DFT results

formula  space group  system  expt.  theory  remark  result
orthorhombic O6Pb2VY  #38  -  -  GGA-PBEsol  -  E_form -2.21 eV atom⁻¹
W  Im-3m  (111) surface, 16.4 Å film  W (Im-3m): mean surface energy 3 J/m²  SevenNet-0 (machine-learned potential)  -  surface energy γ 4.42 J m⁻²
orthorhombic O4RuW (100) surface  #65  13.5 Å thick layer  -  PET-MAD-S 1.6 (machine-learned potential)  -  surface energy γ 1.51 J m⁻²
Ge3SSb6Se2Te9  -  free-standing 2D crystal  -  PET-OMat-S (machine-learned potential)  -  E_form -0.14 eV atom⁻¹
monoclinic ordered W0.5Mo0.5Se0.25S0.25Te1.5  #8  -  -  optB88-vdW  -  E_form -0.27 eV atom⁻¹
monoclinic ordered Mg0.6Zn0.4O  #12  -  -  SevenNet-0 (machine-learned potential)  -  bulk modulus B0 156 GPa
chalcopyrite As2BeSi (110) surface  #122  15.1 Å thick layer  -  GGA-PBEsol  -  electron affinity 4.84 eV
tetragonal ordered InP0.5As0.5 (110) surface  #122  12.9 Å thick layer  -  r²SCAN  -  ionisation energy 5.25 eV
tetragonal lithium fluoride  #139  Zn_Li center, +0.5% (001) epitaxial strain, dopant fraction 1/16  -  GGA-PBE  -  net spin magnetic moment per cell 1 μB; maximum atom-resolved spin moment 0.221 μB
trigonal AlGa2P3  #156  -  -  rSCAN  -  theoretical widest gap in the density of states around EF 1.773 eV; theoretical HOMO-LUMO gap 1.773 eV
alpha-cristobalite SiO2  P41212  neutral H interstitial, 24-atom cell  -  GGA-PBEsol  doubtful  maximum atom-resolved spin moment 0.251 μB
orthorhombic GeHf4O16SiSnTi  #47  -  -  GGA-PBE  -  mean interatomic distance between titanium and its 6 nearest neighbouring atoms 2.034 angstrom